Within r2SCAN+rVV10, tetrakis(dimethylamido)hafnium adsorbed on a full inhibitor layer of 1,2,4-triazole (bound by triazole + OH* → C2H2N3* + H2O; 4.2 per nm²) on a-HfO2 with a surface OH coverage of 6.7 per nm² (1.19 nm² cell) (remark: one patch of a glass that a learned potential made) is found to have a nearest-neighbour distance from the molecule's Hf to inhibitor N of 2.44 angstrom, a precursor Hf height above the top non-hydrogen atom of the undisturbed layer of 1.5 angstrom and a Bader charge of the adsorbate of 0.02 e.